Calculated properties

WCrCo₂ in P4/mmm by r2SCAN → L* 84, CIELAB red-green coordinate a* -2, CIELAB b* 2, CIELAB chroma 3
EuMgPb₂ in P4/mmm by r2SCAN → L* 86, CIELAB red-green coordinate a* 0.00, CIELAB b* 7, CIELAB chroma 7
MoFe₄Ni in F4̄3m by r2SCAN → L* 81, CIELAB red-green coordinate a* 2, CIELAB b* -2, CIELAB chroma 3
La₃Pd₄ in Cmcm by r2SCAN → L* 72, CIELAB red-green coordinate a* 5, CIELAB b* 4, CIELAB chroma 7
SrPt₂Si₂ in P4/nmm by r2SCAN → L* 83, CIELAB red-green coordinate a* -3, CIELAB b* 16, CIELAB chroma 16
NdNiGe₂ in Cmcm by r2SCAN → L* 74, CIELAB red-green coordinate a* 1, CIELAB b* 0.00, CIELAB chroma 1
Na₃Ba₇Pt₂ in Cmmm by r2SCAN → L* 77, CIELAB red-green coordinate a* 4, CIELAB b* 28, CIELAB chroma 29
C₁₀H₈Br₄Cu₂S₈ in P2₁/c by r2SCAN+rVV10 → L* 44, CIELAB red-green coordinate a* -1, CIELAB b* -7, CIELAB chroma 7